Calculated properties

DFT (r2SCAN) predicts that TiC [No. 71] (lattice fixed to that of TiB) has a density of states within about 0.4 eV of the Fermi energy of 0.143 states/eV per atom. vdW-DF predicts that ordered Ba0.5Sr0.5LaAu4 [No. 71] has a density of states within about 0.4 eV of the Fermi energy of 0.574 states/eV per atom. DFT (r2SCAN) predicts that BiCo4In4Sb3 [No. 215] (uniaxial strain ∥ [110]: +2%) has a density of states within about 0.4 eV of the Fermi energy of 0.751 states/eV per atom, a strain energy of 2.409 meV atom⁻¹ and an axial stress under uniaxial loading (tensile positive) of 1.960 GPa. hybrid DFT (HSE06) gives Ag3Zr6TiHf2 [No. 65] (under biaxial strain of +1.5% in the (001) plane) a density of states within about 0.4 eV of the Fermi energy of 0.697 states/eV per atom, a strain energy of 3.415 meV atom⁻¹ and an average in-plane stress (tensile positive) of 1.789 GPa. hybrid DFT (HSE06) predicts that ZnRu3Si2 [No. 123] has a density of states within about 0.4 eV of the Fermi energy of 0.366 states/eV per atom. BEEF-vdW gives TaNb3V4Al4 [Pmm2] a density of states within about 0.4 eV of the Fermi energy of 0.909 states/eV per atom and a mixing enthalpy with respect to Imma TaVAl and Imma NbVAl of 0.846 meV atom⁻¹. HISS gives Pt4Au [I4/m] (remark: doubtful: it relaxed to a cell whose proportions differ from the given one's by over 8%) a density of states within about 0.4 eV of the Fermi energy of 0.515 states/eV per atom. r2SCAN+SOC predicts that Ta5V3W2Ru2 [I4mm] has a density of states within about 0.4 eV of the Fermi energy of 0.624 states/eV per atom and a mixing enthalpy with respect to P4/mmm Ta4WRu and P4/mmm V4WRu of 46.35 meV atom⁻¹.